According to DFT-PBE, the (110) surface of TiCrN2 [P4/mmm] (8.4 Å film) has a N(E) within ~0.2 eV of E_F of 0.370 states/eV per atom, a spin polarization near the Fermi level of 18.91 % and a maximum site-projected spin moment of 2.322 Bohr magnetons.

At the rev-vdW-DF2 level, the (110) surface plane of hafnium titanium carbide (HfTiC2) [P4/mmm] (4.5 Å film) (remark: doubtful) shows a N(E) within ~0.2 eV of E_F of 0.097 states/eV per atom.

At the revPBE level, the (0001) surface plane of Au-Ag compound AuAg2 [P-3m1] (21.7 Å film) shows a N(E) within ~0.2 eV of E_F of 0.292 states/eV per atom.

According to DFT (LDA), purple plague (Al2Au) [Fm-3m] has a N(E) within ~0.2 eV of E_F of 0.302 states/eV per atom and an average electron speed at the Fermi level of 10.95 10⁵ m/s.

According to DFT-PBEsol, the (010) surface plane of W3GeSi5 [Fmm2] (20.5 Å film) has a N(E) within ~0.2 eV of E_F of 0.365 states/eV per atom.

At the DFT-r2SCAN level, TiTaC2 [P4/mmm] shows a N(E) within ~0.2 eV of E_F of 0.282 states/eV per atom and an average electron speed at the Fermi level of 7.268 10⁵ m/s.

According to DFT-PBEsol, lithium zinc silicide (Li2ZnSi3) [P3m1] has a N(E) within ~0.2 eV of E_F of 0.198 states/eV per atom.

At the DFT-r2SCAN level, a (100)-oriented film of Ag-Cu-In compound AgCuIn4 (about 10 Å thick, with Al for the outermost In) shows a N(E) within ~0.2 eV of E_F of 0.281 states/eV per atom.

At the DFT-PBEsol level, a (001)-oriented film of nickel oxide (NiO) (about 8 Å thick, with Cd for the outermost Ni) shows a N(E) within ~0.2 eV of E_F of 0.478 states/eV per atom.

According to DFT-PBEsol, the (110) surface of HfZrN2 [P4/mmm] (4.6 Å film) has a N(E) within ~0.2 eV of E_F of 0.500 states/eV per atom.

At the revPBE level, MoSi3C4 [P3m1] shows a N(E) within ~0.2 eV of E_F of 0.249 states/eV per atom.

At the DFT-PBE level, AgCuAl3 [P3m1] shows a N(E) within ~0.2 eV of E_F of 0.336 states/eV per atom.